orthorhombic FeOF (#31)
functional: r2SCAN + spin-orbit coupling
magnetocrystalline anisotropy constant: 0.32 MJ/m³
E_MCA: 0.065 meV per magnetic atom

trigonal Ga2CoSe4 (#164)
functional: r2SCAN + spin-orbit coupling
magnetocrystalline anisotropy constant: 0.15 MJ/m³
E_MCA: 0.14 meV per magnetic atom

orthorhombic Al5Co6Ti (#65)
functional: r2SCAN + spin-orbit coupling
magnetocrystalline anisotropy constant: 0.019 MJ/m³
E_MCA: 0.0027 meV per magnetic atom

hexagonal GaMn2N (#194)
functional: r2SCAN + spin-orbit coupling
magnetocrystalline anisotropy constant: 0.0061 MJ/m³
E_MCA: 0.0009 meV per magnetic atom

orthorhombic IrNi2 (#63)
functional: r2SCAN + spin-orbit coupling
magnetocrystalline anisotropy constant: 16.5 MJ/m³
E_MCA: 1.9 meV per magnetic atom
magnetic anisotropy field HK: 64 T
dimensionless magnetic hardness (κ): 7.07
upper bound on (BH)_max: 83 kJ/m³

tetragonal Al8Mn4Y (#139)
functional: r2SCAN + spin-orbit coupling
magnetocrystalline anisotropy constant: -0.13 MJ/m³
E_MCA: -0.039 meV per magnetic atom

orthorhombic RuCo5 (#38)
functional: r2SCAN + spin-orbit coupling
magnetocrystalline anisotropy constant: 0.13 MJ/m³
E_MCA: 0.011 meV per magnetic atom

Sc6MnZn5 (Immm)
functional: r2SCAN + spin-orbit coupling
magnetocrystalline anisotropy constant: 0.027 MJ/m³
E_MCA: 0.038 meV per magnetic atom